DFT results

1 ML pseudomorphic Pd/Ru(0001) by RPBE (remark: the added element's arrangement is assumed) => work function Φ 4.85 eV
gas-phase reaction ScH3 + H2O → ScH2(OH) + H2 by ωB97M(2)//PBE0-D3(BJ) (remark: not checked against measurements; the reactants first form a complex; the barrier from the reactants' complex may be much higher) => enthalpy of activation at 298 K (one step, relative to separated reactants) -107.0 kJ mol⁻¹
clean TiN (100) facet, tricarbonyl(trimethylenemethane)ruthenium adsorbed on a full inhibitor layer of 3-hexyne (bound by hexyne → C6H9* + ½ H2; 2.8 per nm²), 1.78 nm² periodic slab model by rev-vdW-DF2//r2SCAN+rVV10 (remark: not checked against measurements; its electronic state is in doubt) => energy of molecular adsorption, with negative values meaning bound -0.39 eV
bare alpha-Al2O3 (0001), C atom (bonded to 2 H, C and Ga; one of 2 alike) of intact adsorbed GaEt3, surface concentration Γ = 0.73 nm⁻² by HSE06 ΔSCF on r2SCAN+rVV10 geometries (remark: its lab check passed, but had no case like this; at best metastable, as a reacted form is lower) => carbon 1s ionisation energy referred to the adsorbate-free surface's vacuum level after calibration against a single measured line 289.23 eV
Mo/Si-terminated A15 Mo3Si(100) with a flat, clean surface, primitive surface unit cell by DFT-r2SCAN (remark: not checked against measurements) => fraction of electrons undergoing interband reflection 0.37
clean (2×1)-reconstructed Si0.5Ge0.5(001), reaction SiH3CH3(g) → SiH2CH3* + H* (dissociative adsorption) at the two atoms of one dimer (bare Si and bare Si), 2.46 nm² simulation cell by transition-state theory on rev-vdW-DF2//r2SCAN+rVV10 (remark: r2SCAN+rVV10 missed its lab check on barriers; one random arrangement of the alloy) => log10[k(800 °C)/s⁻¹], starting from the adsorbed state 10.7, log10[k(1000 °C)/s⁻¹], starting from the adsorbed state 11.0
diamond cubic Si, (Sb_Si + N_i) complex, charge +2, Cs symmetry, local vibrational mode: the highest of 2, mainly a stretch of Si-N by DFT-r2SCAN => harmonic ¹⁴N → ¹⁵N isotope shift for the defect N atom -21.4 1/cm, ²⁸Si→³⁰Si isotope shift of the harmonic frequency for one Si atom 1.70 Å from the defect's N -6.8 1/cm
amorphous Ga-Zn-O with Ga:Zn = 1:5, O atom (bonded to 4 Zn; 2.65 Å from the defect) at interstitial H (charge +1; as a hydroxyl; nearest metals Zn at 2.4 Å, Zn at 2.6 Å, Zn at 2.6 Å, Zn at 3.0 Å and Ga at 3.0 Å) by DFT-r2SCAN (remark: such values missed their lab check; a learned potential made the glass) => C_Q(¹⁷O) 3.12 MHz, asymmetry parameter of the nuclear quadrupole interaction 0.31
gaseous RhBr3⁺, quartet, cation of: rhodium tribromide by PBE0-D3(BJ)//ωB97X-D3(BJ) (remark: a ground state's spin is unsure; the ion may have a lower form) => Eel(doublet) − Eel(quartet) 0.17 eV
the reaction Al(CH3)3F* + IrF5* → Al(CH3)2F* + Ir(CH3)F5* on Al/Ir-terminated IrAl(110) by RPBE//rev-vdW-DF2 (remark: this method puts whole depositions too far uphill) => surface reaction energy ΔE, each adsorbate in its own cell 0.15 eV
gas-phase dissociation Sn(OAc)2⁻ (rearranged) → Sn(OAc)⁻ (rearranged) + OAc by ωB97M-V//ωB97X-D3(BJ) (remark: not checked against measurements) => dissociation energy (T = 0 K) 4.17 eV
monoclinic HfO2, P_O defect, charge 0, spin 1/2, on the O site with 3 Hf at a mean 2.08 Å, about C1 symmetry, nucleus: O with 3 Hf at 2.06 to 2.17 Å, 2.59 Å from the atom with the most spin by PBEsol on HSE06 geometries (remark: this charge is never the stable one) => ¹⁷O A_iso -11.2 MHz, axial component of the ¹⁷O hyperfine tensor, (A∥ − A_iso)/2 -6.30 MHz, spin-up minus spin-down electron count in the atom's Voronoi cell 0.041 electrons
gaseous aluminium trichloride dimer (Al2Cl6), Cl atom (bonded to Al; one of 4 alike), isolated-molecule calculation by r2SCAN+rVV10 => bond distance R(Cl–Al) 2.07 Å
amorphous-phase Ga2O3, O atom (bonded to 3 Ga; 3.62 Å from the defect) at interstitial H (charge -1; as a hydroxyl; nearest metals Ga at 2.5 Å, Ga at 2.5 Å, Ga at 2.6 Å, Ga at 2.7 Å and Ga at 2.7 Å) by HSE06 on r2SCAN geometries (remark: such values missed their lab check; a learned potential made the glass; metals trap two of the electrons, and in HSE06 such forms are almost never as stable as charge +1; includes a lasting rearrangement of the glass) => C_Q(¹⁷O) 5.84 MHz
bare Cu(111) slab, reaction phenol → C6H5O* + H* (by C-H scission), 0.88 nm² periodic slab model by r2SCAN+rVV10 => dTS(C–H) of the bond cleaved in the reaction 1.66 Å, lower bound on the imaginary frequency of the transition state 966 1/cm
α-quartz SiO2 (P3221), Pt_i defect by r2SCAN with HSE06 band edges (remark: a lower state may be missing; spin-orbit coupling matters here, and is left out; less sure for a partly filled d or f shell; the host's gap may be too narrow) => transition level ε(1+/0) measured from the VBM 3.46 eV, transition level ε(1+/0) measured down from the CBM 4.34 eV, transition level ε(0/2-) measured from the VBM 6.16 eV, transition level ε(0/2-) measured down from the CBM 1.64 eV
Hf0.5Zr0.5O2, polar orthorhombic phase (Pca21), (111) epitaxial film, biaxial strain of -3%, alloy modelled by one Hf16Zr16O64 SQS, spatially uniform switching where the spacer layers turn polar and the polar layers turn into spacers by DFT-r2SCAN (remark: not checked against measurements) => barrier height for polarization switching 26.7 meV per formula unit, ferroelectric polarization Ps along c, half of the total reversal 2P_s 57.3 μC/cm²
a-Si3N4 slab terminated by NH2 (4.3 nm⁻²) and NH (4.3 nm⁻²), reaction N-H* + Hf(NMe2)4 → N-Hf(NMe2)3* + HNMe2 (Hf(NMe2)4 = tetrakis(dimethylamido)hafnium) at a full inhibitor layer of trichloro(propyl)silane (bound by Si(nPr)Cl3 + H* → SiC3H7Cl2* + HCl; 2.6 per nm²), A = 1.16 nm², P = 10 Pa by transition-state theory on HSE06-D3(BJ)//r2SCAN+rVV10 (remark: not checked against measurements; an unconfirmed saddle; its edge-sharing tetrahedra may be unusually reactive; one patch of a glass that a learned potential made; the slab has a lower form; with estimated vibrations) => activation energy for reaction out of the adsorbed state from the Arrhenius equation at 250 °C 2.54 eV, log10 of the rate constant from the adsorbed state in s⁻¹ at 250 °C -15.9, log10(k_rev/s⁻¹) at 250 °C 8.1, log10 γ (γ = reaction probability per collision) at 250 °C -28.2
third transition state in the aqueous cleavage of the Si-O bond of Si(OH)3-OSn(OH)3 (a cluster model of a silicate of Sn) by water (helped by H3PO4), 3 further explicit waters, etchant at 1 mol/L, associative path; at this point: H transfer by B3LYP-D4/C-PCM => Si–O(leaving group) distance 1.735 Å, imag. freq. (abs. value) 492 1/cm
amorphous-phase InGaZnO4, O atom (bonded to 2 In and 1 Ga; 3.99 Å from the defect) at an O vacancy (charge 0; the missing O was bonded to 1 Ga and 3 Zn; nearest metals Ga at 1.5 Å, Zn at 1.5 Å, Zn at 2.6 Å, Zn at 2.7 Å and Ga at 3.6 Å) by DFT-r2SCAN (remark: such values missed their lab check; a learned potential made the glass) => C_Q(¹⁷O) 5.46 MHz, asymmetry parameter of the nuclear quadrupole interaction 0.52
Si atom adsorbed on the Si-terminated C49-TiSi2(021) surface, unreconstructed by DFT-PBEsol (remark: not checked against measurements; another, rearranged cut of this plane is lower; this ideal face wouldn't be stable in equilibrium) => effective formation energy at 300 °C relative to the stoichiometric bulk crystal 0.02 eV
gaseous Ru(C2H4)(CO)2⁺, cation of: dicarbonyl(ethylene)ruthenium by ωB97M-V//ωB97X-D3(BJ) => 2S+1 (ground state) 2
polar orthorhombic (Pca2_1) Hf0.5Zr0.5O2, Gd on 6.25% of cation sites, Ga on 6.25% of cation sites, compensating O vacancies on 3.12% of O sites, σ = 0, Hf14Zr14Gd2Ga2O62 SQS (one configuration), monodomain, direction 1 = longest axis, direction 3 = +P defined from the fluorite structure by DFT-HSE06 (remark: not checked against measurements) => C44 75 GPa, C55 60 GPa, C66 100 GPa
V (Im-3m), N_i defect, p(NH3) = p(H2) = 1 bar, assuming no compound formation by PBEsol on rescaled r2SCAN geometries (remark: the same calculation in r2SCAN missed its lab check on heats of solution; run without spin, though r2SCAN would give the crystal moments; beyond the dilute limit, so only a formal value) => common logarithm of the equilibrium N-to-host atom ratio in solid solution at 100 °C 32.9, common logarithm of the equilibrium N-to-host atom ratio in solid solution at 400 °C 18.9, common logarithm of the equilibrium N-to-host atom ratio in solid solution at 800 °C 12.7